DFT results

According to r2SCAN meta-GGA, Bi2IrSc6 (space group P-62m, no. 189) has a shortest Sc–Ir bond length of 2.71 Å and a shortest Sc–Bi bond length of 3.06 Å. At the r2SCAN meta-GGA level, Hf5In3Zn (space group P6_3/mcm, no. 193) shows a shortest Hf–Zn bond length of 2.74 Å, a shortest Hf–In bond length of 2.92 Å and a closest Hf–Hf contact distance of 2.94 Å.